{"compound": "ordered Nb₀.₈Ta₀.₂N", "space_group": "#139", "method": "DFT-PBEsol", "ΔHf [eV atom⁻¹]": -1.15}
{"compound": "CGeSiSn", "space_group": "#25", "system": "at 4.5 gigapascals", "method": "DFT-PBEsol", "electronic DOS in a window of about ±0.2 eV centered on the Fermi energy [states/eV per atom]": 0.247, "mean Fermi velocity ⟨vF⟩ [10⁵ m/s]": 8.702}
{"compound": "Ce2ZrO6", "space_group": "Immm", "system": "+0.5% biaxial strain in the (100) plane", "method": "MACE-MPA-0 (machine-learned potential)", "average volume per atom [Å³/atom]": 12.9}
{"compound": "AgIn", "space_group": "#123", "system": "+1.2% isotropic strain within the (001) plane", "method": "DFT-PBE", "wavenumber of the lowest-lying optical phonon at the Brillouin zone centre (negative if imaginary) [cm^-1]": 75.91}
{"compound": "Ba₂O₆SnTi", "space_group": "#123", "method": "LDA+U", "remark": "doubtful", "hole eff. mass (directional harmonic avg.) [mₑ]": 1.382}
{"compound": "ordered Hg₀.₂₅Zn₀.₇₅O", "space_group": "#156", "method": "MACE-MPA-0 (machine-learned potential)", "elastic stiffness c44 [GPa]": 10.10, "Hill-averaged Poisson ratio": 0.406, "longitudinal wave velocity of the polycrystalline aggregate [km s⁻¹]": 4.424, "polycrystalline shear wave velocity [km s⁻¹]": 1.756, "Debye temperature derived from elastic moduli [K]": 247.5}
{"compound": "cubic calcium titanium oxide", "method": "PET-OMat-S (machine-learned potential)", "G_VRH [GPa]": 101.2, "E_VRH [GPa]": 254.1, "elastic stiffness c11 [GPa]": 326.3, "elastic stiffness c12 [GPa]": 97.23, "elastic stiffness c44 [GPa]": 93.11, "Hill-averaged Poisson ratio": 0.256, "experiment": "CaTiO3 (perovskite, Pnma): shear modulus 104 GPa, Poisson's ratio 0.25"}
{"compound": "ordered InCl₀.₅I₀.₅", "space_group": "#38", "method": "LDA (VWN)", "electron band mass [mₑ]": 0.24}